{"formula": "hydrogenated a-SiC containing 42 atom % H (Si40C44H60 supercell)", "case": "one CH4 molecule, most favorable site in one cell, center to nearest glass atom 2.35 Å before insertion, shortest contact after insertion 1.90 Å for H–H", "xc": "PBE0-D3(BJ) on r2SCAN+rVV10 geometries", "remark": "not checked against measurements; the glass is a bond-switching model", "incorporation energy E_inc (free-gas reference, negative means bound) [eV]": -0.16}
{"formula": "amorphous Si3N4 with 4.3 NH2 and 4.3 NH per nm²", "case": "(benzene)(1,3-cyclohexadiene)ruthenium adsorbed on a full inhibitor layer of acetic acid (bound by AcOH + NH2* → C2H3O2* + NH3; 4.3 per nm²), less one molecule per cell,, 1.16 nm² cell", "xc": "transition-state theory on HSE06-D3(BJ)//r2SCAN+rVV10", "remark": "not checked against measurements; one patch of a glass that a learned potential made; the slab has a lower form; with estimated vibrations", "Arrhenius activation energy of molecular desorption at 250 °C [eV]": 0.73, "log10 k_des (k_des in s⁻¹) for desorption of the intact molecule at 150 °C": 9.2, "log10 k_des (k_des in s⁻¹) for desorption of the intact molecule at 250 °C": 10.9, "log10 k_des (k_des in s⁻¹) for desorption of the intact molecule at 350 °C": 12.0}
{"formula": "gas-phase reaction Pt(PF3)4 → Pt(PF3)3 + PF3", "xc": "PBE0-D3(BJ)", "remark": "not checked against measurements", "bond strength as the dissociation enthalpy at T = 298 K [kJ/mol]": 123.2, "reaction entropy at 298 K and 1 bar [J/(mol K)]": 217}
{"formula": "clean Cu(111)", "case": "RuO4 adsorbed on a full inhibitor layer of pyridine (bound by pyridine → C5H4N* + ½ H2; 4.7 per nm²), in-plane cell area 1.48 nm², pressure of the gas 10 Pa", "xc": "transition-state theory on optB88-vdW//r2SCAN+rVV10", "remark": "not checked against measurements; the inhibitors move aside, over an unknown barrier; with estimated vibrations", "log10 of the equilibrium fractional coverage by the intact molecule at 250 °C, ignoring reactions": 0.0}
{"formula": "α-BeO", "case": "point defect Zn(Be), charge q = 0, n_def = 1×10²⁰ cm⁻³", "xc": "r2SCAN + T-matrix and Boltzmann transport", "remark": "this method missed its lab check", "in-plane (⊥ c) lattice thermal conductivity at 300 K [W/(m K)]": 168, "lattice thermal conductivity along the c axis at 300 K [W/(m K)]": 176}
{"formula": "gaseous AsClBr", "case": "name: bromochloroarsenic", "xc": "binary-encounter-Bethe (BEB) theory on Hartree-Fock orbitals with an ωB97M-V threshold", "remark": "not checked against measurements", "maximum total electron ionization cross section σ_max [Å²]": 10.7, "electron energy E_max at peak ionization cross section [eV]": 62}
{"formula": "the gas-phase reaction GeH3Ph → GeH3 + Ph", "xc": "a collision-limit estimate on CCSD(T)//PBE0-D3(BJ)", "remark": "not checked against measurements", "upper-bound log10 k(p→∞) at 200 °C, with k in s⁻¹": -22.5, "upper-bound log10 k(p→∞) at 300 °C, with k in s⁻¹": -15.4, "upper-bound log10 k(p→∞) at 400 °C, with k in s⁻¹": -10.5}
{"formula": "aqueous cleavage of the Si-Si bond of SiH2(OH)-SiH2BH3⁻ (a cluster model of boron-doped silicon) by OH⁻", "case": "with 3 extra explicit water molecules and 1 M etchant, via an associative route", "xc": "ωB97M-V/SMD//B3LYP-D4", "remark": "this method missed its lab check; continuum solvation is poor at so high a charge; B3LYP-D4 and ωB97M-V disagree, so the saddle may be misplaced", "maximum Gibbs energy rise from the reactants or any minimum to a later transition state at 25 °C [kJ/mol]": 91.5, "decadic logarithm of the Eyring–Polanyi rate per bond in s⁻¹ at 25 °C with etchant at 1 mol dm⁻³": -3.2, "Eyring log(k2/M⁻¹ s⁻¹) per bond at 25 °C and infinite dilution": -3.2}
{"formula": "F_O in amorphous In-Ga-Zn-O (In:Ga:Zn = 3:2:1)", "case": "site: O, original bond lengths: O–Ga 1.85 and 1.97 Å, O–In 2.25 and 2.63 Å", "xc": "r2SCAN", "remark": "a learned potential made the glass; not checked against measurements; one site in one model", "reaction energy for filling the oxygen vacancy with ½F2 (charge state 0 → +1, Fermi level at the CBM, negative if favorable) [eV]": -4.55, "reaction energy for filling the oxygen vacancy with ½F2 (charge state +2 → +1, Fermi level at the CBM, negative if favorable) [eV]": -3.97}
{"formula": "gaseous MnI3⁻", "case": "sextet, anion of: manganese triiodide", "xc": "ωB97X-D3(BJ)", "r(Mn-I) (center to ligand) [angstrom]": 2.610, "I–Mn–I interatomic angle [°]": 120}
{"formula": "low-density a-InGaZnO4 model with ρ = 4.75 g·cm⁻³", "case": "Ga atom (bonded to 4 O at 1.83 to 1.88 Å), melt-quench model no. 1, without defects", "xc": "r2SCAN", "remark": "such values missed their lab check; a learned potential made the glass", "C_Q(⁷¹Ga) [MHz]": -13.3, "quadrupolar asymmetry parameter ηQ": 0.32}
{"formula": "(Y, P) co-doped anatase TiO2 (1 Y_Ti + 1 P_Ti in 8 f.u.)", "case": "lowest-energy configuration found, zero stress, space group Cm, ideal anatase axes with a ≤ b", "xc": "PBEsol", "remark": "not checked against measurements; the anatase cell is partly reconstructed", "lattice parameter along the a axis [angstrom]": 3.525, "b lattice parameter [angstrom]": 3.766, "cell length c [angstrom]": 10.387, "V/f.u. [Å3]": 34.18, "largest departure of a unit-cell angle from 90° [°]": 7.5}
{"formula": "clean beta-phase Ga2O3(010) substrate after HBr adsorption", "case": "undissociated, 0.73 molecules/nm²", "xc": "HSE06-D3//r2SCAN+rVV10", "remark": "not checked against measurements; the surface is metastable, as it has a lower form; at best metastable, as a reacted form is lower in r2SCAN+rVV10", "E_slab+ads − E_slab − E_ads,free [eV]": -0.73}
{"formula": "the aqueous cleavage of the Si-N bond of Si(NH2)F2-NHSiH3 (a cluster model of silicon nitride) by acid hydrolysis with H3O⁺", "case": "3 further explicit waters, etchant at 1 mol/L, associative path", "xc": "r2SCAN-D4/SMD//B3LYP-D4", "remark": "this method missed its lab check", "Gibbs free energy of the reactant complex relative to the separated reactants at 25 °C [kJ/mol]": 27.4, "free energy of the Si–O bond-forming transition state TS1 relative to the isolated reactants at 25 °C [kJ/mol]": 37.6, "relative free energy ΔG of the adduct IM1 at 25 °C (separated reactants taken as zero) [kJ/mol]": -17.2, "G(INT2, adduct) − G(separated reactants) at 25 °C [kJ/mol]": -20.6, "Gibbs free energy of TS3 (2 H transfers) relative to the separated reactants at 25 °C [kJ/mol]": -15.0, "Gibbs energy ΔG at 25 °C of the third intermediate (an adduct) referenced to infinitely separated reactants [kJ/mol]": -40.7}
{"formula": "gas-phase dissociative ionization e⁻ + PtMe(cod) → Pt(cod) + CH3⁺ + 2 e⁻", "case": "cod: 1,5-cyclooctadiene", "xc": "r2SCAN-D4//ωB97X-D3(BJ)", "remark": "not checked against measurements", "thermochemical threshold at 0 K [eV]": 12.89}
{"formula": "clean Ir(111)", "case": "surface Ir atom (bonded to H and 9 Ir; 0.1 Å above the adsorbate-free surface's top heavy atom) beside reacted Ru(EtCp)2 (split into C14H17Ru (on Ir) and H (on Ir)), at a coverage of 0.98/nm²", "xc": "r2SCAN+rVV10", "remark": "other products may be lower", "Ir–H bond length [angstrom]": 1.59, "shortest Ir–Ir bond [angstrom]": 2.68, "maximum Ir–Ir bond length [angstrom]": 2.75}